First-principles data

formula & case & theory & remark & apparent activation energy relative to the gas-phase reactant [eV] \\
\hline
NH$_3$(ads) → NH$_2$(ads) + H(ads) on Mo(110) at a Cl precoverage of 5.3 nm⁻² & cell cross-section 1.12 nm^2 & rev-vdW-DF2 & this method missed its lab check on clean surfaces' barriers; the layer rearranges into a higher form than its reference, and a lower one may exist; any barrier to entering the layer is left out & 0.04 \\
elementary step N$_2$H$_4$* → 2 NH$_2$* over Ru(0001) in the presence of 2.5 coadsorbed acac ligands per nm² & 1.59 nm² cell, acac: acetylacetonate & optB88-vdW//rev-vdW-DF2 & the same calculation in rev-vdW-DF2 missed its lab check on clean surfaces' barriers; any barrier to entering the layer is left out & -1.69 \\